Calculated properties

formula	symmetry	system	theory	result
MgZr2Au3	-	(101) film, about 12 Å thick ({301} on the underlying tetragonal axes)	PBEsol	density of states within about 0.2 eV of the Fermi level 0.839 states/eV per atom
NaRhSe₂	R3̄m	(112̄0) surface plane, film 7.6 angstroms in thickness	r²SCAN	ionization energy 4.5 eV